DFT results

isolated neutral Ga–Nb atom pair, lowest electronic state found, spin-unrestricted by scalar-relativistic r²SCAN => total spin squared ⟨S²⟩ at an interatomic distance of 1.3 Å 2.02, total spin squared ⟨S²⟩ at an interatomic distance of 1.4 Å 2.03, total spin squared ⟨S²⟩ at an interatomic distance of 1.5 Å 2.01, total spin squared ⟨S²⟩ at an interatomic distance of 1.6 Å 2.02, total spin squared ⟨S²⟩ at an interatomic distance of 1.8 Å 2.03, total spin squared ⟨S²⟩ at an interatomic distance of 2 Å 12.01
O-site N dopant in a-InGaZnO4 (3 K/ps quench), at an O site originally bonded to Ga at 1.85 Å, Zn at 1.97 Å, Zn at 2.14 Å, In at 2.21 Å, Fermi level at the conduction band minimum, against ½N2 and ½O2 by r2SCAN meta-GGA (remark: a learned potential made the glass; not checked against measurements, and a related check on crystals missed; a single hole may be bound too weakly; one site in one model) => defect formation energy, q = 0 4.54 eV
h-BN-like ZnO with 16.7% Mg substitution on the cation sublattice, layers constrained to be planar, clamped to the wurtzite phase's (0001) plane at +3% biaxial strain, one quasi-random Zn40Mg8O48 cell by HSE06 on r²SCAN+rVV10 geometries (remark: not checked against measurements) => valence band offset (this phase's VBM minus the wurtzite film's, aligned on the anions) 0.09 eV, anion-aligned CBM shift from the wurtzite film 0.40 eV
CH3CO* → CH2CO* + H* on Ni(111) by harmonic transition-state theory on RPBE//rev-vdW-DF2 => lg(k_fwd/s⁻¹) at 200 °C 3.6, lg(k_fwd/s⁻¹) at 300 °C 5.1, lg(k_fwd/s⁻¹) at 400 °C 6.2, log10 kb (s⁻¹ per site, unit coverages) at 300 °C 8.4